Calculated properties

- monoclinic In4AsPSb2 in Cm: HSE06 hybrid DFT (remark: doubtful: it includes the strain energy of another functional's geometry) ΔH_mix relative to In2AsSb (Cm) and In2PSb (Cm) 1.419 meV atom⁻¹